[r2SCAN+rVV10] orthorhombic Pca2₁ Hf0.5Zr0.5O2, (001) film at -2% biaxial strain, one quasi-random Hf16Zr16O64 cell, single domain, axis 1 the long one and 3 along the polarization as counted from fluorite (remark: not checked against measurements): elastic constant C11 = 468 GPa, elastic constant C22 = 412 GPa, elastic constant C33 = 423 GPa, elastic constant C23 = 152 GPa, elastic constant C13 = 144 GPa, elastic constant C12 = 205 GPa
[r2SCAN+rVV10] wurtzite AlN alloyed with In at 4.17% of the cation sites, stress-free, one quasi-random Al46In2N48 cell, single domain (remark: not checked against measurements): elastic constant C11 = 397 GPa, elastic constant C12 = 139 GPa, elastic constant C13 = 107 GPa, elastic constant C33 = 379 GPa, elastic constant C44 = 118 GPa
[LDA] polar orthorhombic (Pca21) HfO2 with Zr on 25% of the cation sites, stress-free, one quasi-random Hf24Zr8O64 cell, single domain, axis 1 the long one and 3 along the polarization as counted from fluorite (remark: not checked against measurements): elastic constant C11 = 426 GPa, elastic constant C22 = 413 GPa, elastic constant C33 = 396 GPa, elastic constant C23 = 139 GPa, elastic constant C13 = 134 GPa, elastic constant C12 = 172 GPa
[LDA] polar Pca2₁ phase of ZrO2 with 6.25 cat.% Y and compensating vacancies on 1.56% of O sites, (001) film at +3% biaxial strain, one quasi-random Zr30Y2O63 cell, single domain, axis 1 the long one and 3 along the polarization as counted from fluorite (remark: not checked against measurements): elastic constant C11 = 235 GPa, elastic constant C22 = 337 GPa, elastic constant C33 = 316 GPa, elastic constant C23 = 104 GPa, elastic constant C13 = 78 GPa, elastic constant C12 = 66 GPa
[r²SCAN] hexagonal wurtzite AlN having Ca on 6.25% of its cation sites and compensating vacancies on 2.08% of its N sites, stress-free, one quasi-random Al45Ca3N47 cell, single domain (remark: not checked against measurements): elastic constant C11 = 339 GPa, elastic constant C12 = 119 GPa, elastic constant C13 = 86 GPa, elastic constant C33 = 287 GPa, elastic constant C44 = 104 GPa
[r2SCAN+rVV10] wurtzite GaN with In on 8.33% of the cation sites, (0001) film at +3% biaxial strain, one quasi-random Ga44In4N48 cell, single domain (remark: not checked against measurements): elastic constant C11 = 297 GPa, elastic constant C12 = 91 GPa, elastic constant C13 = 87 GPa, elastic constant C33 = 322 GPa, elastic constant C44 = 95 GPa
[GGA-PBEsol] polar orthorhombic (Pca21) HfO2 with Mo on 12.5% of the cation sites and compensating vacancies on 6.25% of the cation sites, stress-free, one quasi-random Hf26Mo4O64 cell, single domain, axis 1 the long one and 3 along the polarization as counted from fluorite (remark: not checked against measurements): elastic constant C11 = 221 GPa, elastic constant C22 = 297 GPa, elastic constant C33 = 308 GPa, elastic constant C23 = 94 GPa, elastic constant C13 = 58 GPa, elastic constant C12 = 87 GPa
[r²SCAN] wurtzite Al0.75Sc0.25N alloyed with Y at 16.7% of the cation sites, (0001) film at -2% biaxial strain, one quasi-random Al28Sc12Y8N48 cell, single domain (remark: not checked against measurements): elastic constant C11 = 272 GPa, elastic constant C12 = 150 GPa, elastic constant C13 = 129 GPa, elastic constant C33 = 228 GPa, elastic constant C44 = 74 GPa
[GGA-PBEsol] calcium- and titanium-codoped wurtzite GaN, with 16.7% and 16.7% of cation sites occupied, respectively, (0001) film at -2% biaxial strain, one quasi-random Ga32Ca8Ti8N48 cell, single domain (remark: not checked against measurements): elastic constant C11 = 263 GPa, elastic constant C12 = 136 GPa, elastic constant C13 = 114 GPa, elastic constant C33 = 263 GPa, elastic constant C44 = 56 GPa
[LDA] wurtzite-structure ZnO with an overall cation-site Mg fraction of 50% and the dopants filling adjacent cation layers along c in turn, stress-free, Zn24Mg24O48 cell, single domain (remark: not checked against measurements): elastic constant C11 = 214 GPa, elastic constant C12 = 125 GPa, elastic constant C13 = 110 GPa, elastic constant C33 = 185 GPa, elastic constant C44 = 45 GPa
[r2SCAN+rVV10] wurtzite AlN with 16.7% La on the cation sublattice, the La atoms occupying only every other basal plane, stress-free, Al40La8N48 cell, single domain (remark: not checked against measurements): elastic constant C11 = 281 GPa, elastic constant C12 = 120 GPa, elastic constant C13 = 100 GPa, elastic constant C33 = 319 GPa, elastic constant C44 = 63 GPa
[r2SCAN+rVV10] wurtzite GaN alloyed with Sc at 33.3% of the cation sites, (0001) film at 0% biaxial strain, one quasi-random Ga32Sc16N48 cell, single domain (remark: not checked against measurements): elastic constant C11 = 287 GPa, elastic constant C12 = 143 GPa, elastic constant C13 = 125 GPa, elastic constant C33 = 234 GPa, elastic constant C44 = 78 GPa
[HSE] calcium- and tin-codoped wurtzite GaN, with 12.5% and 12.5% of cation sites occupied, respectively, stress-free, one quasi-random Ga36Ca6Sn6N48 cell, single domain (remark: not checked against measurements): elastic constant C11 = 285 GPa, elastic constant C12 = 121 GPa, elastic constant C13 = 98 GPa, elastic constant C33 = 284 GPa, elastic constant C44 = 78 GPa
[LDA] wurtzite AlN alloyed with In at 16.7% of the cation sites, (0001) film at +3% biaxial strain, one quasi-random Al40In8N48 cell, single domain (remark: not checked against measurements): elastic constant C11 = 311 GPa, elastic constant C12 = 99 GPa, elastic constant C13 = 105 GPa, elastic constant C33 = 275 GPa, elastic constant C44 = 107 GPa
[LDA] w-Al0.75Sc0.25N:(Si,C) with Si substituting 4.17% of cations and C substituting 4.17% of anions, stress-free, one quasi-random Al34Sc12Si2C2N46 cell, single domain (remark: not checked against measurements): elastic constant C11 = 329 GPa, elastic constant C12 = 158 GPa, elastic constant C13 = 135 GPa, elastic constant C33 = 222 GPa, elastic constant C44 = 105 GPa
[r2SCAN+rVV10] Nb/N co-substituted polar orthorhombic ZrO2, Nb at 6.25% of the cation sublattice and N at 3.12% of the anion sublattice, stress-free, one quasi-random Zr30Nb2O62N2 cell, single domain, axis 1 the long one and 3 along the polarization as counted from fluorite (remark: not checked against measurements): elastic constant C11 = 364 GPa, elastic constant C22 = 386 GPa, elastic constant C33 = 381 GPa, elastic constant C23 = 126 GPa, elastic constant C13 = 105 GPa, elastic constant C12 = 137 GPa